Rb2CuAuIBr5 [No. 42] was studied in r²SCAN (remark: doubtful: the cell and its end members may not have kept one structure), where its formation energy referenced to the I4/mmm phases of Rb2CuAuI6 and Rb2CuAuBr6 equals -1.934 meV per atom.